Computed values

CaSiSeO₆ in P312 by SevenNet-l3i5 (machine-learned potential) → lowest Γ-point phonon frequency excluding acoustic modes (imaginary reported as negative) 168.0 cm-1
Sr3Rh7Cu2 in R-3m, at 2.5 GPa by PBEsol → density of electronic states g(E) within roughly 0.4 eV on either side of the Fermi level 1.156 states/eV per atom
BaBi2Al2O7 in R32, -1% uniaxial strain along [0001] by M06-2X → calculated direct gap E_g,dir 7.551 eV
ZnSiCl₆ in R-3 by PBEsol → V/N 20.0 Å³/atom
InGa7Te3Se5 in P3m1, +3% biaxial strain in the (0001) plane by rev-vdW-DF2 → strain energy 11.66 meV atom⁻¹, average in-plane stress (tensile positive) 2.254 GPa
magnesium orthotitanate in Imma, at 16 GPa by GAM → V/N 10.0 Å³/atom
B₂Al₅P₇ in R3m, at 2 GPa by HSE06 → calculated direct gap E_g,dir 2.056 eV
iron telluride in P6₃/mmc by PBEsol → density of electronic states g(E) within roughly 0.2 eV on either side of the Fermi level 0.833 states/eV per atom, mean magnitude of the group velocity on the Fermi surface 3.050 10⁵ m/s, spin polarization ratio near the Fermi energy -15.61 %, highest spin moment of any atom 1.613 μ_B [experimental value: FeTe (P4/nmm): ordered moment 2 μB (for Fe, approximate value, slight excess Fe, neutron diffraction)]
SnV₄CGe₄ in I-4m2, lattice parameters set to SnSi₄CGe₄ values by PBEsol → magnetic moment per atom 0.31 μB/atom
InAl₃PAs₃ in Pmm2 by B3PW91 → calculated direct gap E_g,dir 2.463 eV
RhSn2 in Fm-3m by PET-OMat-S (machine-learned potential) → longitudinal wave velocity of the polycrystalline aggregate 3.776 km s⁻¹, transverse acoustic velocity v_T in polycrystalline form 1.410 km s⁻¹, Θ_D (elastic) 170.2 K
Ba₅Bi₂OS in P4/mmm by HSE06 → ΔE_f -1.70 eV per atom
NbW₂O₆ in P4₂/mnm by PBEsol → V/N 11.2 Å³/atom
Zn₆STe₅ in P3m1, (10-10) plane strained biaxially by -1.5% by HSE06 → V/N 26.9 Å³/atom
Ag3BrI2 in Imm2 by HSE06 (remark: doubtful: it includes the strain energy of another functional's geometry) → ΔE_f -0.49 eV per atom
4H-silicon carbide in P6₃mc by LDA → hole effective mass (harmonic mean over directions) 0.638 m_e [experimental value: hole mass 1 m_e (4H, 300 K)]
Pd₂Bi in Cmc2₁, lattice parameters set to Pd₂Sb values by r²SCAN → calculated band-gap energy 0.00 eV [experimental value: unstrained Pd2Bi (phase not stated): band gap 0 eV (a metal, no gap)]
Cd₃HgSeTe₃ in P3m1 by Stillinger-Weber (force field) → V/N 32.3 Å³/atom
calcium thiosilicate in P2₁/m by PBEsol → average electron effective mass 0.59 m_e
TiVIr₆ in P-6m2, at 10 GPa by HSE06 → V/N 13.5 Å³/atom
HgMg₄S₅ in I-4 by r²SCAN → calculated band-gap energy 2.89 eV
Ag2Zn5Al in I4/mmm, started as I4/mmm by SevenNet-0 (machine-learned potential) → elastic constant C11 87.96 GPa, elastic constant C12 90.15 GPa, elastic constant C13 75.68 GPa, elastic constant C33 104.9 GPa, elastic constant C44 0.48 GPa
MoGa₆ in Fm-3m by LDA → ΔE_f 0.04 eV per atom
rock-salt mercury selenide in Fm-3m, relaxed from the rocksalt structure by r²SCAN → ΔE_f -0.12 eV per atom [experimental value: HgSe (sphalerite, F-43m): formation enthalpy -58.6 kJ/mol]
Ba₂Mg₃Sb₂O₂ in I4/mmm, lattice parameters set to Ba₂Mn₃Sb₂O₂ values by GW (G0W0 from r²SCAN) → calculated band-gap energy 1.39 eV
Ag₅Sn₂ in P-1, (010) plane strained biaxially by +1.6% by r²SCAN → calculated band-gap energy 0.00 eV
Am₂O₂BrCl in P4mm, (100) plane strained biaxially by +1% by HSE06 → highest spin moment of any atom 5.975 μ_B
AgTeS₂ in Pmn2₁, at 4 GPa by r²SCAN+D3(BJ)-ATM → density of electronic states g(E) within roughly 0.2 eV on either side of the Fermi level 0.229 states/eV per atom
LuFeZn4 in F-43m by rMS-RPBEl → ΔE_f -0.14 eV per atom
Ca5PdAu4 in P4/mmm by OFR2 → calculated band-gap energy 0.00 eV
Mg₃YLu₂Pd₂Au in Amm2 by TM → density of electronic states g(E) within roughly 0.2 eV on either side of the Fermi level 0.772 states/eV per atom
In₄BAs₃Sb₂ in Cm, (001) plane strained biaxially by +1% by r²SCAN → strain energy 1.671 meV atom⁻¹, average in-plane stress (tensile positive) 1.015 GPa